Calculations on a (100) slab of ramsdellite-type TiO2 (film thickness 9.4 Å) with MS2 yield an ionization energy of 8.18 eV. As measured, TiO2 (phase not stated) has an ionisation energy of 7.3 eV.
With DFT (PBEsol), we obtain for S substituting for O (3-fold site) in CaPt2AuO6 (C2/m) (1 in 18) a mean density of states in a window of roughly ±0.4 eV centred on EF of 0.262 states/eV per atom.
With r²SCAN+SOC, we obtain for a Sn dopant on an In site (site 1 of 3) in PdIn6 (P4/mmm) (1-in-24 replacement) a mean density of states in a window of roughly ±0.4 eV centred on EF of 0.436 states/eV per atom.
Calculations on a Sb dopant on a Zn site (site 2 of 2) in Cd2Hg3Zn3Te8 (P-4) (1-in-6 replacement) with PET-OMAD-S (machine-learned potential) yield a substitutional energy of 1.77 eV.
With HSE12s, we obtain for a (11-20) slab of CaYPd4Al2 (P-6m2) (film thickness 10.8 Å) a work function Φ of 3.74 eV.
Calculations on Ge substituting for Si in Pt2ZnSi2 (C2/m) (8.33% Ge) with DFT (r2SCAN) yield a mean density of states in a window of roughly ±0.4 eV centred on EF of 0.258 states/eV per atom.
With hybrid DFT (HSE06), we obtain for the neutral Ta vacancy (14-fold site) in Ta8Cr (I4/mmm) (27-atom supercell, Ta-rich conditions) (remark: doubtful: it includes the strain energy of another functional's geometry) a formation enthalpy of 3.94 eV.
With hybrid DFT (HSE06), we obtain for a (100) film of HfTiC2 (approx. thickness: 10 Å, orientation: {110} (parent cubic basis), substitution: Cr for outermost Ti) a total magnetic moment per atom of 0.16 μB/atom.
With HLE17, we obtain for a sheet of Sb6STe8 (remark: doubtful) an ionization energy of 6.57 eV.
With hybrid DFT (HSE06), we obtain for TlAgMnSnBr6 (R3) a mean atomic volume of 31.9 Å3/atom.
Calculations on the (11-20) surface of Hf3ZrC2Sn2 (P3m1) (6.6 Å film) with DFT (r2SCAN) yield a surface formation energy of 2.13 J/m^2.
With HISS, we obtain for the (100) surface of RuNi4Al5 (C2/m) (17.8 Å film) a calculated energy gap of 0.00 eV.